When a pair of neutral Li and Ti atoms in vacuum (lowest electronic state found, head-on collision, vs. center-of-mass energy) is calculated with scalar-relativistic Hartree-Fock (remark: not checked against measurements), the apsis of the collision at 3 eV is 1.700 Å, the apsis of the collision at 10 eV is 1.204 Å, the apsis of the collision at 30 eV is 0.923 Å, the apsis of the collision at 100 eV is 0.637 Å, the apsis of the collision at 300 eV is 0.4204 Å and the apsis of the collision at 1000 eV is 0.2542 Å.
We ran scalar-relativistic ωB97M-V on a pair of neutral He and Mo atoms in vacuum (lowest electronic state found, head-on collision, vs. center-of-mass energy) (remark: not checked against measurements) and found that its apsis of the collision at 1000 eV is 0.2626 Å and its apsis of the collision at 3000 eV is 0.1476 Å.
We ran scalar-relativistic PBE0 on an isolated pair of neutral B and Si atoms (lowest electronic state found, head-on collision, by centre-of-mass energy) (remark: not checked against measurements) and found that its apsis of the collision at 1000 eV is 0.2682 Å and its apsis of the collision at 3000 eV is 0.1447 Å.
When a pair of neutral Sn and Au atoms in vacuum (lowest electronic state found, head-on collision, vs. center-of-mass energy) is calculated with scalar-relativistic Hartree-Fock (remark: not checked against measurements), the apsis of the collision at 1 eV is 2.124 Å, the apsis of the collision at 3 eV is 1.998 Å, the apsis of the collision at 10 eV is 1.789 Å, the apsis of the collision at 30 eV is 1.555 Å, the apsis of the collision at 100 eV is 1.280 Å and the apsis of the collision at 300 eV is 1.022 Å.